Simulation summary

Q: What does ωB97X-D3(BJ) give for an intermediate of the gas-phase ligand exchange Rh(Me-amd)(CO)2 + SiH3N(CH3)2 → Rh(N(CH3)2)(CO)2 + SiH3N(C(CH3)(NCH3))(CH3) (singlet, with both the old and the new bonds; Me-amd: N,N'-dimethylacetamidinate)?
A: The separation of the silicon and nitrogen atoms between which the reaction forms a bond is 1.85 Å and the Mayer bond order of the Si–N bond formed in the reaction is 0.77.

Task: estimate the harmonic transition-state theory on r2SCAN+rVV10//rev-vdW-DF2 result for the reaction HCOOH* → HCO* + OH* on Ru(10-15) precovered with 2.2 tmm per nm² (1.35 nm² cell, tmm: trimethylenemethane) (remark: the same calculation in rev-vdW-DF2 missed its lab check on clean surfaces' barriers; the layer rearranges into a lower form than its reference; an adsorbed state may be short-lived; the layer has a lower arrangement that the search missed; counts from the reactant's rearranged layer; the search may have missed a lower arrangement of the layer).
Answer: log10 of the forward rate constant in s⁻¹ at 200 °C 7.1, log10 of the forward rate constant in s⁻¹ at 300 °C 8.2 and log10 of the forward rate constant in s⁻¹ at 400 °C 9.0

Q: What does hybrid DFT (HSE06) give for La on Si's site near the interface of SiO2 on the polar faces of 4H-SiC (0.9 Å into the 4H-SiC from interface 2, the C face, (000-1), of 4H-SiC against SiO2, at a site bonded to 4 C) (remark: one site in one model; includes a wider rearrangement of the stack; not converged with the cell's size; its depth differs with its charge)?
A: The effective Hubbard correlation energy U of the defect at charge -2 is -2.37 eV.

Q: What does DD-PBE0 on HSE06 geometries give for Al on Hf's site next to a vacancy of O in HfO2 (Pca21) (charge 0, spin 1/2, on the O site with 4 Hf at a mean 2.18 Å, about C1 symmetry, nucleus: O with 4 Hf at 2.12 to 2.32 Å, 4.12 Å from the atom with the most spin) (remark: the electron may be partly the host's own)?
A: The ¹⁷O Fermi contact term is -8.18 MHz, the ¹⁷O dipolar hyperfine coupling T (A∥ = a_iso + 2T) is -3.06 MHz and the local spin population from Voronoi analysis is 0.052 electrons.

Task: estimate the optB86b-vdW on r2SCAN geometries result for lithium diffusing by the vacancy mechanism in cubic ScAl (Pm3̄m, no. 221) (on Al's site, paired with a vacancy of Al) (remark: not checked against measurements).
Answer: solute–vacancy binding energy (positive = attractive) -0.08 eV

Q: What does r2SCAN+rVV10 give for the band of the S-H stretch of SH bonded to Zn (one mode per cell) at the reacting site before the step S-H* + MoO2Cl2 → S-MoO2Cl* + HCl on zinc-blende ZnS(110), with one H2S for each top Zn, a third of them split into SH and H (1.2 nm² cell)?
A: The d_avg of the bonds involved in the stretching mode is 1.344 Å and the Cartesian interatomic force constant along the bond is 25.0 eV/Å².

Q: What does HSE06 on r2SCAN geometries give for an O atom (bonded to 2 Ga and 1 Zn; 3.90 Å from the defect) at an O vacancy holding one H (charge -1; as H on metal; the missing O was bonded to 1 Ga and 2 Zn; nearest metals Zn at 1.3 Å, Zn at 2.0 Å, Ga at 2.7 Å, Ga at 3.2 Å and Ga at 3.4 Å) in Ga-Zn-O in the amorphous phase (Ga:Zn at. ratio 1:2) (remark: such values missed their lab check; a learned potential made the glass; metals trap two of the electrons, and in HSE06 such forms are almost never as stable as charge +1)?
A: The ¹⁷O NMR quadrupolar coupling parameter C_Q is 5.36 MHz.

Q: What does HSE06 (relaxed in HSE06) give for one F atom replacing one O atom in amorphous In-Ga-Zn oxide (In:Ga:Zn atomic ratio 2:1:3) (at an O site originally bonded to Zn at 1.98 Å, Zn at 2.08 Å, In at 2.17 Å, In at 2.22 Å) (remark: a learned potential made the glass; not checked against measurements; one site in one model)?
A: The Fermi level, counted upwards from the conduction band minimum, at which the ion takes two electrons and parts into a neutral O vacancy and a distant ion (charge +1) is 1.00 eV.

Task: estimate the r2SCAN on HSE06 geometries result for the magnesium-beryllium pair (MgAl–BeAl) in wurtzite AlN (charge 0, spin 1, about C1 symmetry, nucleus: N with 1 Be at 1.70 Å, 2 Al at 1.92 to 1.95 Å and 1 Mg at 2.21 Å, 3.22 Å from the atom with the most spin).
Answer: CQ(¹⁴N) 4.94 MHz and local spin population from Voronoi analysis 0.682 electrons

Task: estimate the rev-vdW-DF2 result for the band of the bend of OH bonded to Ga and Si (the lower in wavenumber of 2 such; one mode per cell) at the reacting site after the step O-SiH2(NHtBu)* + H2O → O-SiH2(OH)* + tBuNH2 (earlier: SiH2(NHtBu)2 binds at O-H and loses NHtBu as tBuNH2) on amorphous InGaZnO₄ with 6.9 OH/nm² (1.2 nm² cell) (remark: such values missed their lab check in r2SCAN+rVV10; one small patch, and a learned potential made the glass; the product may have lower forms; less sure, as it couples to atoms that were held).
Answer: ω_harm 418 cm^-1

Q: What does HSE06 on r2SCAN+rVV10 geometries give for 4L GaS (AbbA/BccB/CbbC/BccB) (sites lettered from the bottom, anions in capitals) (remark: not checked against measurements)?
A: The calculated band-gap energy is 2.54 eV.

Task: estimate the r2SCAN on HSE06 geometries result for the phosphorus-fluorine pair (PSi–FO) in orthorhombic Si₂N₂O (Cmc2₁, no. 36) (charge -1, spin 1/2, about C1 symmetry, nucleus: P with 3 N at 1.74 to 2.13 Å and 1 Si at 2.49 Å, part of the defect and with the most spin) (remark: this charge is never the stable one).
Answer: local spin population from Voronoi analysis 0.431 electrons

Q: What does LAK ΔSCF on r2SCAN geometries give for a Zn atom (with a share of the trapped electrons; neighbours O at 1.98, 2.00 and 2.12 Å; nearest metal Ga at 2.47 Å; 1.71 Å from the defect) at an O vacancy (charge 0; the missing O was bonded to 1 In, 2 Ga and 1 Zn; nearest metals Ga at 1.5 Å, Zn at 1.7 Å, Ga at 2.3 Å, In at 2.3 Å and Ga at 3.5 Å) in amorphous 1:4:1 indium-gallium-zinc oxide (remark: not checked against measurements; a learned potential made the glass)?
A: The Zn 2p core-level binding energy shift relative to the Zn average in the defect-free film is -0.37 eV.

Task: estimate the DFT (r2SCAN) result for a free-standing 1.05 nm thick (100) film of OsAl (Pm-3m) (7 atomic layers, both faces Al-terminated, 300 K, current along [010], by projection on atomic spheres).
Answer: G_layer/G_total (ballistic, layer 1 from the top, Al) 1.4 %, G_layer/G_total (ballistic, layer 2 from the top, Os) 28.1 %, G_layer/G_total (ballistic, layer 3 from the top, Al) 0.8 % and G_layer/G_total (ballistic, layer 4 from the top, Os) 39.3 %

Task: estimate the rev-vdW-DF2 result for bond scission in CH₃CCHC* yielding CH₂CCHC* + H* on Si-terminated HfSi(210) (axes chosen so that b < c < a) (remark: this method missed its lab check).
Answer: intrinsic activation energy of the surface step, from the adsorbed reactant 0.91 eV

Task: estimate the ωB97M-V/C-PCM//B3LYP-D4 result for Si-H oxidation at an edge Si(OH)-H site of an H-terminated Si₁₀ cluster model of Si(100), by aqueous H₂O₂/HCl (3 further explicit waters, etchant at 1 mol/L, its parts already together, multistep oxidation) (remark: this method missed its lab check).
Answer: ΔG(separated reactants → reactant complex) at 25 °C 29.1 kJ/mol, Gibbs energy of activation for TS1 measured from the separated reactants (Si-O formation and H transfer, 25 °C) 43.3 kJ/mol, free energy of intermediate 1 (adduct) at 25 °C with respect to the separated reactants 29.6 kJ/mol, Gibbs energy ΔG of the 2nd intermediate (addition complex) relative to the infinitely separated reactants at 25 °C 42.7 kJ/mol, Gibbs energy of the third transition state relative to the separated reactants (H-O forms, Si-H breaks, O-O breaks and 2 H transfers, 25 °C) 109.4 kJ/mol and ΔG(separated reactants → product complex) at 25 °C -431.5 kJ/mol

Task: estimate the rev-vdW-DF2 result for one more Br atom on Al₃Sc(111) with Al/Sc termination and 8.6 Br per nm² already adsorbed (1.16 nm² cell).
Answer: shortest adsorbate-to-substrate Br–Al bond distance 2.41 Å and shortest adsorbate-to-substrate Br–Sc bond distance 2.75 Å

Task: estimate the DFT (r2SCAN) result for an extra He atom in amorphous Ta36Si14N50 (in one cell, at the highest saddle of the easiest endless path, with nearby atoms Ta 1.84, Si 2.06, N 2.17 Å away, without zero-point energy) (remark: not checked against measurements; for H in metallic glasses such barriers are mostly above the measured ones; a learned potential made the glass).
Answer: activation energy of permeation per atom, from He gas 3.68 eV and diffusion energy barrier 3.01 eV

Task: estimate the hybrid DFT (HSE06) result for the polar orthorhombic Pca2_1 phase of ZrO₂ with 12.5% of its cations replaced by Al clustered on neighbouring sites and 3.12% of its O sites vacant for charge compensation (stress-free, Zr28Al4O62 cell) (remark: not checked against measurements).
Answer: a-axis lattice parameter 5.252 Å, b-axis lattice parameter 5.010 Å and unit-cell parameter c 5.051 Å

Task: estimate the HISS result for an O vacancy with added 2 H near the interface of amorphous SiO2 on monolayer MoS2 (1.8 Å into the amorphous SiO2 from interface 1) (remark: one site in one model; one charge is only metastable; the passivant doesn't stay bonded at the defect; the same calculation in HSE06 missed its lab check).
Answer: thermodynamic charge transition level ε(+2/0) relative to the valence band maximum of monolayer MoS₂ -1.04 eV

Q: What does LAK on r2SCAN geometries give for an O atom (bonded to 2 In and 2 Zn; 3.37 Å from the defect) at interstitial H (charge +1; as a hydroxyl; nearest metals Zn at 2.4 Å, Zn at 2.5 Å, Zn at 2.6 Å, Zn at 2.7 Å and In at 2.7 Å) in In-Zn-O in the amorphous phase (In:Zn at. ratio 1:2) (remark: such values missed their lab check; a learned potential made the glass; the sign means little, as η is near 1)?
A: The ¹⁷O NMR quadrupolar coupling parameter C_Q is -1.66 MHz.

Task: estimate the RPBE//r2SCAN+rVV10 result for the etch step (*Ge)GeF3 + HF(g) + NH3(g) → *GeH + GeF4(g) + NH3(g) (HF breaking the last Ge-Ge back bond, with NH3 as the proton's relay; once the site has reacted with 2 HF) on Ge(100)(2×1) with two H atoms per dimer (one on each Ge) (1.28 nm² cell) (remark: r2SCAN+rVV10 missed its lab check on barriers; a higher saddle may lie on the way; may include the relief of strain in an etched pit; the saddle covers only part of the step).
Answer: backward barrier from the surface-bound products 0.45 eV

Task: estimate the transition-state theory on rev-vdW-DF2//r2SCAN+rVV10 result for the reaction O-Mg(C5H5)* + H2O2 → O-Mg(OOH)* + CpH (co-reactant's ligand exchange; following O-H* + MgCp2 → O-Mg(C5H5)* + CpH; the grafted Mg is bonded to one O and one OH of the surface) on low-cristobalite SiO₂(101) carrying 4.9 single (Q³) SiOH groups per 100 Å² (1.63 nm² cell) (remark: r2SCAN+rVV10 missed its lab check on barriers; a lower path may exist; the products lie above the transition state).
Answer: base-10 logarithm of the forward reaction rate constant (s⁻¹) from the adsorbed complex at 100 °C 10.1, base-10 logarithm of the forward reaction rate constant (s⁻¹) from the adsorbed complex at 200 °C 10.7, base-10 logarithm of the forward reaction rate constant (s⁻¹) from the adsorbed complex at 300 °C 11.0 and base-10 logarithm of the forward reaction rate constant (s⁻¹) from the adsorbed complex at 400 °C 11.3

Q: What does PBE0-D3(BJ) on r2SCAN+rVV10 geometries give for the reaction Ge-O + NH3 → Ge-NH2 + H-O of one molecule with one Ge-O bond in GeO₂ (amorphous) (at one 1.76 Å bond picked as typical, with the attacked Ge bonded to O at 1.76, O at 1.76, O at 1.76 and O at 1.77 Å, and the leaving O to 2 Ge at an angle of 126° to the bond) (remark: not checked against measurements; a learned potential made the glass; other bonds change too; includes a lasting rearrangement of the glass)?
A: The relative energy ΔE of the reactant complex (free gas + empty glass = 0) is -1.02 eV.